O2 on (111)-oriented rhodium with a preadsorbed MeCp density of 1.9 × 10¹⁴ cm⁻², lateral cell area: 1.57 nm² by RPBE//rev-vdW-DF2 (remark: the same calculation in rev-vdW-DF2 missed its lab check on clean surfaces) -> surface binding energy of the adsorbate, E_b (negative if bound) -1.03 eV
monoclinic zirconium(IV) oxide [P2_1/c], hafnium–fluorine defect pair (HfZr–FO), charge 0, spin 1/2, on the O site with 3 Zr at a mean 2.09 Å, about C1 symmetry, nucleus: Zr with 7 O at 2.07 to 2.26 Å, 3.39 Å from the atom with the most spin by HSE06 hybrid DFT (remark: hardly checked against measurements for such a metal; much of the isotropic part may be the PAW potential's error; the isotropic part is numerically unsure by about 3 MHz; the orbital term is left out, and may be large; the isotropic part lacks core polarization) -> smallest-magnitude principal value of the ⁹¹Zr hyperfine tensor -4.27 MHz, ⁹¹Zr hyperfine interaction tensor eigenvalue of second-largest magnitude -7.04 MHz, ⁹¹Zr principal hyperfine coupling constant of largest magnitude -7.59 MHz